The recoil ejection of Ge from the surface of (2×1)-reconstructed germanium (100) surface with one chlorine atom bonded to each dimer atom (Ge kicked along the outward surface normal with 10.42 eV, bonded by 4 Ge-Ge bonds, 3.28 Å beneath the topmost atom, 1.28 nm² supercell, T = 0 K, single trajectory) was studied in r2SCAN molecular dynamics, where its Ge kinetic energy perpendicular to the surface at 100.35 fs equals 2.47 eV, its Ge kinetic energy perpendicular to the surface at 120.03 fs equals 2.12 eV, its Ge kinetic energy perpendicular to the surface at 141.93 fs equals 1.67 eV, its Ge kinetic energy perpendicular to the surface at 171.52 fs equals 1.11 eV, its Ge kinetic energy perpendicular to the surface at 202.78 fs equals 0.74 eV and its Ge kinetic energy perpendicular to the surface at 238.51 fs equals 0.53 eV.